ligand redistribution HfHCl3(g) + BH3(g) → HfH2Cl2(g) + BH2Cl(g) by ωB97X-D3(BJ) → Hf-H distance (new bond in the first product) 1.84 Å, Hf-H Mayer bond order (new bond in the first product) 0.97, Hirshfeld charge on the Hf in the first product 0.69 e